Nb substituting for Zn in ZnTe (space group P6422) (1 in 12) was studied in PBEsol+SOC, where its net μ<sub>spin</sub> per cell equals 2.989 μB, its largest atomic spin magnetic moment equals 1.762 μB and its magnitude of the largest atomic orbital magnetic moment equals 0.027 μB.
Within PBEsol, a neutral v<sub>Cd</sub> center in As<sub>2</sub>CdPb (space group I-42d) (32-atom supercell) is found to have a theoretical energy of the lowest unoccupied state relative to the highest occupied state of 0.000 eV.